Simulation summary

Compound; Case; Theory; Remark; Log10 of the backward rate constant in s⁻¹ (300 °C, per site at unit coverages)
reaction Ru(dmpd)2* → Ru(CH3C(CH2)CC(CH2)CH3)(dmpd)* + H* on Ru(10-11); dmpd: 2,4-dimethylpentadienyl; harmonic transition-state theory on optB88-vdW//rev-vdW-DF2; "the same calculation in rev-vdW-DF2 missed its lab check on barriers; close to its periodic image, so may depend on the cell's size; the barrier may be far too high, as the path may not begin at the reactant's lowest pose"; -23.6